## baddeleyite-type HfO₂, Co in an interstitial position (Coᵢ), charge +1, spin 1, about Ci symmetry, nucleus: Hf with 7 O at 2.03 to 2.27 Å, 4.7 Å from the atom with the most spin, mean of 2 alike
r2SCAN on HSE06 geometries results
remark: hardly checked against measurements for such a metal; the isotropic part lacks core polarization
isotropic ¹⁷⁷Hf hyperfine coupling a: 1.56 MHz
axial ¹⁷⁷Hf hyperfine coupling b (A∥ = a + 2b): 0.20 MHz

## HfZrO4 in Pc, C on O's site, polar orthorhombic phase, Hf and Zr in alternate (001) planes, charge +3, spin 1/2, on the O site with 2 Hf and 2 Zr at a mean 2.19 Å, about C1 symmetry, nucleus: Hf with 6 O at 2.03 to 2.29 Å and 1 C at 2.26 Å, 2.26 Å from the atom with the most spin
r2SCAN on HSE06 geometries results
remark: the isotropic part lacks core polarization
isotropic ¹⁷⁷Hf hyperfine coupling a: 37.7 MHz
axial ¹⁷⁷Hf hyperfine coupling b (A∥ = a + 2b): 10.2 MHz

## zircon-type HfO₄Si, N–H complex (N(O)–Hᵢ), charge -1, spin 1/2, about C1 symmetry, nucleus: Hf with 8 O at 2.18 to 2.31 Å, with the most spin
r2SCAN on HSE06 geometries results
remark: hardly checked against measurements for such a metal; this charge is never the stable one; the orbital term is left out, and may be large; the isotropic part lacks core polarization
isotropic ¹⁷⁷Hf hyperfine coupling a: -115 MHz
axial ¹⁷⁷Hf hyperfine coupling b (A∥ = a + 2b): -12.9 MHz